Calculated properties

Al0.67Sc0.33N:Zn,O (layered hexagonal, planarity enforced, Zn = 8.33% of cations, O = 8.33% of anions), fully relaxed Al28Sc16Zn4N44O4 supercell, one special quasi-random structure; PBEsol (remark: not checked against measurements); lattice constant a 3.432 Å; lattice constant c 4.325 Å
the reaction SiH4* + F* → SiH3* + HF* on Si-terminated tetragonal WSi2(112) precovered with 16.9 F per nm², 1.24 nm² cell; harmonic transition-state theory on RPBE//rev-vdW-DF2 (remark: the surface itself rearranges; the layer rearranges into a higher form than its reference, and a lower one may exist; the layer has a lower arrangement that the search missed; may include a further rebuilding of the surface); log10 of the backward rate constant in s⁻¹ (300 °C, per site at unit coverages) -5.9
amorphous In-Ga mixed oxide with a molar In-to-Ga ratio of 1:5, O atom (of a hydroxyl; neighbours Ga at 1.96 Å (which has 5 O), Ga at 2.20 Å (6 O), In at 2.34 Å (4 O); H at 0.970 Å; 0.97 Å from the defect) at interstitial H (charge -1; as a hydroxyl; nearest metals Ga at 2.3 Å, Ga at 2.7 Å, Ga at 2.7 Å, Ga at 2.7 Å and In at 2.8 Å); r2SCAN (remark: not checked against measurements; a learned potential made the glass; metals trap two of the electrons, and in HSE06 such forms are almost never as stable as charge +1; includes a lasting rearrangement of the glass; without the cell's charged background, about 0.2 eV higher per unit of positive charge; with the core hole its sign may differ); initial-state O 1s binding-energy shift (relative to its element's mean in the defect-free film) 0.63 eV; initial-state O 1s binding-energy shift (relative to the same atom without the defect) 0.63 eV
an O vacancy near the interface of amorphous ZrO2 on amorphous Al2O3, 2.0 Å into the amorphous ZrO2 from interface 1, at a site bonded to 3 Zr; HISS (remark: one site in one model; not converged with the cell's size; the same calculation in HSE06 missed its lab check); effective correlation energy U (charge -1) 0.22 eV
glassy HfAl2O5, one Kr atom, at one cell's bottleneck, in a ring of 4 Al, 1 Hf and 5 O atoms, centred 1 Å from the nearest atom of the undisturbed glass, closest contact Kr to O 2.55 Å, at the transition state; r²SCAN+rVV10 (remark: a learned potential made the glass; bonds of the glass change; one of the path's saddles is unconfirmed, so the barrier may be too low; a lower path may be missing); harmonic wavenumber of the guest with the glass held still (highest mode) 230 cm-1; harmonic wavenumber of the guest with the glass held still (2nd highest mode) 210 cm-1
tetragonal rutile SnO2, In(Sn)–In(Sn) pair, charge +1, spin 3/2, about C1 symmetry, nucleus: Sn with 6 O at 2.01 to 2.16 Å, 5.17 Å from the atom with the most spin; HSE06 (remark: a lower, rearranged state exists; a state with opposed spins is lower; the ground state is unsure; the isotropic part lacks core polarization); isotropic ¹¹⁹Sn hyperfine coupling a 39.8 MHz; axial ¹¹⁹Sn hyperfine coupling b (A∥ = a + 2b) 1.93 MHz
bare Al(111), reaction SiH4 → SiH3* + H* (dissociative adsorption), 1.10 nm² cell; RPBE//r²SCAN+rVV10 (remark: not checked against measurements); adsorption energy before reaction (negative if bound) 0.08 eV; reaction energy (from the separated reactants to the product) 0.57 eV
amorphous Ga-Zn mixed oxide with a molar Ga-to-Zn ratio of 1:5, O atom (bonded to 1 Ga and 2 Zn; 2.98 Å from the defect) at an O vacancy (charge 0; the missing O was bonded to 1 Ga and 2 Zn; nearest metals Zn at 1.6 Å, Zn at 1.6 Å, Ga at 1.6 Å, Zn at 3.2 Å and Zn at 3.4 Å); r2SCAN (remark: not checked against measurements; a learned potential made the glass; with the core hole its sign may differ); initial-state O 1s binding-energy shift (relative to its element's mean in the defect-free film) -0.40 eV; initial-state O 1s binding-energy shift (relative to the same atom without the defect) 0.06 eV
oxidation of the Ge–Si bond in SiGe (modeled as a GeH(OH)2-SiH3 cluster) by H2O2 together with F⁻ in aqueous solution, 3 additional explicit water molecules, 1 M preassociated etchant, stepwise oxidation; LC-ωPBE-D3(BJ)/SMD//B3LYP-D4 (remark: this method missed its lab check); Gibbs energy of the fifth transition state relative to the separated reactants (Ge-O forms, O-O breaks and 2 H transfers, 25 °C) 97.1 kJ/mol; Gibbs energy of the product complex relative to the separated reactants (25 °C) -446.4 kJ/mol
C in Fd-3m, No. 227, V(C)–Se(C) pair, in the lowest-lying minimum on its diffusion path; HSE06 (remark: depends on the cell's size; a rival form or path lies close; the same calculation in r2SCAN missed its lab check); lowest principal value of the elastic dipole (positive if it expands the crystal) (charge 0) -20.2 eV; middle principal value of the elastic dipole (positive if it expands the crystal) (charge 0) 31.1 eV; highest principal value of the elastic dipole (positive if it expands the crystal) (charge 0) 31.1 eV
monoclinic HfO2, F(i)–Nb(Hf) pair, most favourable atomic arrangement for each defect charge; HSE06 (remark: not checked against measurements); relaxation volume (charge +1, Fermi level at the valence band top) -3.3 Å³; relaxation volume (charge +1, Fermi level at the conduction band bottom) -3.2 Å³
solid Hf2(acac)2(OiPr)6, molecular solid, space group P-1, 1 formula unit in the primitive cell, assumed isostructural with the zirconium analog; r²SCAN-D4//rev-vdW-DF2 (remark: the same calculation in rev-vdW-DF2 missed its lab check on differences between like compounds; melting and decomposition are ignored; this method overstates metal-organics' vapor pressures, on average over tenfold); log10 of the vapor pressure in Pa (25 °C) -2.3; log10 of the vapor pressure in Pa (100 °C) 2.7; log10 of the vapor pressure in Pa (150 °C) 5.0; log10 of the vapor pressure in Pa (200 °C) 6.9; sublimation temperature at a vapor pressure of 1 Torr 362 K
the reaction SiCH2CHCH2* → CH2CHCH2* + Si* on Ni/Si-terminated NiSi(010) (axes b < a < c); optB88-vdW//rev-vdW-DF2 (remark: not checked against measurements); reaction energy (each species adsorbed separately) -0.03 eV
single Co adatom on the Cu(100) surface whose outermost layer is one-quarter W; transition-state theory on PBEsol (remark: not checked against measurements; a lower site may have been missed; the adatom is metastable, as it's lower once it enters or rearranges the surface; the adatom is partly embedded, or the surface buckles under it; probably depends on the cell's size; the added element's arrangement is assumed; the prefactor is assumed, and may be tenfold off); rate per path of hopping in the second easiest direction (25 °C) 50 s⁻¹; rate per path of hopping in the second easiest direction (100 °C) 7800 s⁻¹; rate per path of hopping in the second easiest direction (250 °C) 2.5e+06 s⁻¹; rate per path of hopping in the second easiest direction (400 °C) 6e+07 s⁻¹
rutile GeO2 in P42/mnm, Mo on Ge's site, charge +1, spin 1/2, about D2h symmetry, nucleus: Mo with 6 O at 1.92 to 1.94 Å, part of the defect and with the most spin; DD-PBE0 on HSE06 geometries (remark: not checked against measurements; the sign means little, as η is near 1); quadrupole coupling eQVzz/h of ⁹⁵Mo -6.75 MHz
α-cristobalite SiO2(101) with 4.9 single silanols per nm², O atom (in C13H17O4Zr; bonded to C and O; accepting an H bond from O; one of 2 alike) of the adsorbed product of the step O-Zr(MeCp)2(OMe)* + O3 → O-Zr(MeCp)(OMe)(MeCpO3)* (earlier: Zr(MeCp)2Me(OMe) binds at O-H and loses Me as CH4), coverage 0.61 per nm²; r²SCAN+rVV10 (remark: the product may have lower forms); bond length O-C 1.45 Å; bond length O-O 1.47 Å; hydrogen-bond length from H to its acceptor (accepted from O) 1.78 Å; height above the adsorbate-free surface's top heavy atom 1.8 Å
uncovered Ni(111) surface, etch step NF3(g) → 2 F (each on 3 Ni) + NF (on 3 Ni) (NF3 breaking its N-F bond), periodic surface cell, 0.83 nm² in area; r²SCAN+rVV10; zero-point correction to the activation barrier (from the adsorbed state) -0.04 eV; zero-point correction to the transition-state energy (relative to the separated reactants) -0.04 eV; zero-point correction to the adsorption energy before reaction 0 eV; zero-point correction to the reaction energy (from the separated reactants to the product) -0.02 eV
amorphous In-Ga mixed oxide with a molar In-to-Ga ratio of 1:1, In atom (with a share of the trapped electrons; neighbours O at 2.15, 2.18, 2.23 and 2.27 Å; nearest metal In at 2.77 Å; 3.96 Å from the defect) at interstitial H (charge -1; as a hydroxyl; nearest metals Ga at 2.4 Å, In at 2.5 Å, In at 2.6 Å, Ga at 2.6 Å and Ga at 2.8 Å); r²SCAN ΔSCF (remark: not checked against measurements; a learned potential made the glass; it may ionize in a larger cell; metals trap two of the electrons, and in HSE06 such forms are almost never as stable as charge +1; includes a lasting rearrangement of the glass; without the cell's charged background, about 0.2 eV higher per unit of positive charge); core-level In 3d binding-energy shift (relative to its element's mean in the defect-free film) -0.58 eV
SiCl4 adsorbed on the Co/Si-terminated (100) surface of CoSi at an acetylacetonate precoverage of 2.6 nm⁻², 1.56 nm² cell, acac: acetylacetonate; r²SCAN+rVV10//rev-vdW-DF2 (remark: the same calculation in rev-vdW-DF2 missed its lab check on clean surfaces; the slab's lower magnetic state isn't used; the clean surface's cell may differ in width; it binds differently on the clean surface); change in adsorption energy from the clean surface (positive if weaker) 0.29 eV
gaseous Si(OMe)3(OEt), name: ethoxytrimethoxysilane; G0W0@ωB97X-D3(BJ)//ωB97X-D3(BJ); binding energy of occupied level 13 (counted from the highest, with levels of like energy grouped) 18.0 eV
α-PbO2-type (TiO2)_8 cell with Al occupying 2 and Mo occupying 1 of the Ti positions, energetically preferred among sampled configurations, mechanically free; HSE06 on r²SCAN+rVV10 geometries (remark: the same calculation in r2SCAN+rVV10 missed its lab check; these methods wrongly put other TiO2 phases below rutile; the α-PbO2-type cell's phonons weren't tested); energy relative to the rutile phase -38.5 meV per formula unit
beta-Ga2O3 in C2/m, Ca on Ga's site next to Sn on Ga's site, charge 0, on the Ga site with 6 O at 1.94 to 2.07 Å, atom: Sn with 6 O at 2.02 to 2.12 Å, part of the defect; PBEsol ΔSCF on r²SCAN geometries (remark: such values missed their lab check, which had only other elements); core-level Sn 3d binding-energy shift (relative to Sn on Ga's site at charge +1) -0.40 eV
monoclinic (P21/c) HfO2 with Ho on 12.5% of the cation sites and compensating vacancies on 3.12% of the O sites, stress-free, one quasi-random Hf28Ho4O62 cell; r²SCAN+rVV10; monoclinic angle 99.0 degrees; volume per cation site 34.95 Å³
reaction Hf(NH2)CpCl* → HfCpCl* + NH2* on Hf/N-terminated HfN(100); rev-vdW-DF2 (remark: this method missed its lab check); activation barrier from the adsorbed reactant 1.00 eV
amorphous In-Zn mixed oxide with a molar In-to-Zn ratio of 1:3, O atom (bonded to 3 In and 1 Zn; 3.02 Å from the defect) at interstitial H (charge -1; as H on metal; nearest metals Zn at 1.7 Å, In at 1.9 Å, Zn at 2.2 Å, In at 2.5 Å and Zn at 2.9 Å); r2SCAN (remark: not checked against measurements; a learned potential made the glass; usually not the lowest form at this charge; without the cell's charged background, about 0.2 eV higher per unit of positive charge; with the core hole its sign may differ); initial-state O 1s binding-energy shift (relative to its element's mean in the defect-free film) -0.14 eV; initial-state O 1s binding-energy shift (relative to the same atom without the defect) -0.26 eV
decomposition of the PH adsorbate to H and P adatoms on aluminum-terminated NiAl(100); RPBE//rev-vdW-DF2; activation barrier from the adsorbed reactant 0.75 eV
amorphous In-Ga-Zn oxide (In:Ga:Zn = 5:1:6), In atom (bonded to 5 O at 2.06 to 2.19 Å), defect-free, quenched sample 5; r2SCAN (remark: such values missed their lab check, which had only other elements; a learned potential made the glass); quadrupole coupling C_Q of ¹¹⁵In 284 MHz; field-gradient asymmetry η 0.42
ionizing electron–Cr(C2H4)(CO)4 collision producing Cr(CO)4 + C2H4⁺ + 2e in the gas phase; r²SCAN-D4//ωB97X-D3(BJ) (remark: not checked against measurements); thermochemical threshold energy at 0 K 11.68 eV
SiH2(GeH3)-GeH3 + HO2⁻ reaction in aqueous solution (Si–Ge bond oxidation, SiGe cluster model), 2 additional explicit water molecules, 1 M etchant, stepwise oxidation; ωB97M-V/SMD//B3LYP-D4 (remark: this method missed its lab check; ωB97M-V's barriers for Ge and SiGe are far above those from measured etch rates); gas-phase electronic part of the Gibbs energy barrier at 25 °C -101.7 kJ/mol; continuum solvation part of the Gibbs energy barrier at 25 °C 97.9 kJ/mol; zero-point part of the Gibbs energy barrier at 25 °C 5.5 kJ/mol; thermal enthalpy part of the Gibbs energy barrier at 25 °C -0.6 kJ/mol; entropic (-TΔS) part of the Gibbs energy barrier at 25 °C 52.8 kJ/mol
reaction RhO(EtCp)* → Rh(EtCp)* + O* on Rh(100); RPBE//rev-vdW-DF2 (remark: a bond is so stretched that an adsorbate may be little more than its pieces); activation barrier from the adsorbed reactant 0.46 eV
GaN, V(Ga)–Si(Ga) pair, total magnetic moment 1 μB for q = +1 and 2 μB for q = 0; HSE06 (remark: the spin is unsure; may be a broken-symmetry spin state; the carrier changes its orbital on the way; from an extrapolated curve; such barriers missed their lab check, and real ones can be far lower); classical capture barrier from the configuration-coordinate curves (hole capture at charge 0) 0.05 eV
Si–Si bond cleavage in the silicon cluster model SiH2(OH)-SiH3 by HF2⁻ in the presence of NH4⁺ in aqueous solution, extra explicit H2O: 3, etchant: 1 mol/L, preassociated, mechanism: associative, path: alternative to lowest found; ωB97M-V/SMD//B3LYP-D4 (remark: this method missed its lab check); Gibbs energy barrier at 25 °C (largest rise from the reactants or any minimum reached first) 76.8 kJ/mol